First-principles data

Mo (Im-3m), free-standing 1.18 nm thick (111) film, 13 atomic layers, with 5.8 F atoms/nm² adsorbed in an ordered layer on the top face, 300 K, current along [10-1], by projection on atomic spheres | r²SCAN | fraction of the ballistic conductance carried by layer 12 from the top 5.6 % | fraction of the ballistic conductance carried by layer 13 from the top 12.6 %
Pd2Al3 (P-3m1), free-standing 1.2 nm diameter [2-1-10] nanowire, 30-atom Al18Pd12 repeat unit, axial transport at 300 K, atomic-sphere projection | r²SCAN | G_undercoordinated/G_total (ballistic) 71.0 %
TaC (Fm-3m), free-standing 1.04 nm diameter [110] nanowire, 24-atom Ta12C12 repeat unit, axial transport at 300 K, atomic-sphere projection | r²SCAN (remark: another spin state competes) | G_undercoordinated/G_total (ballistic) 78.0 %
NbAs (I41md), free-standing 2.95 nm thick (001) film, 20 atomic layers, unlike faces with the top one Nb-terminated, with 8.3 F atoms/nm² adsorbed in an ordered layer on the top face, 300 K, current along the less conductive in-plane <100> axis, by projection on atomic spheres | r²SCAN | proportion of the total ballistic conductance G_bal in atomic plane 12 from the top (a plane of arsenic) 0.7 % | proportion of the total ballistic conductance G_bal in atomic plane 13 from the top (a plane of niobium) 5.1 % | proportion of the total ballistic conductance G_bal in atomic plane 14 from the top (a plane of arsenic) 1.3 % | proportion of the total ballistic conductance G_bal in atomic plane 15 from the top (a plane of niobium) 8.5 % | proportion of the total ballistic conductance G_bal in atomic plane 16 from the top (a plane of arsenic) 1.4 % | proportion of the total ballistic conductance G_bal in atomic plane 17 from the top (a plane of niobium) 8.9 %